Simulation summary

| Crystal | Space group | System | Method | Remark | E_surf [J m⁻²] |
|---|---|---|---|---|---|
| epsilon-dititanium nitride | - | (100)-oriented surface, 12.4 Å thick film | GGA-PBE | - | 2.79 |
| TaRu₃ | Pm3̄m | (111)-oriented surface, 6.7 Å thick film | r2SCAN meta-GGA | doubtful: it includes the strain energy of another functional's geometry | 2.54 |
| CSi₃ | P3m1 | (112̄0)-oriented surface, 11.8 Å thick film | r2SCAN meta-GGA | doubtful: it includes the strain energy of another functional's geometry | 0.57 |
| Ga2S3 | R-3 | (11-20) surface, 12.4 Å film | r²SCAN+rVV10 | doubtful: the cells may differ in a second way, such as a distortion that only some of them made, so their differences needn't come from the stated change | 0.00 |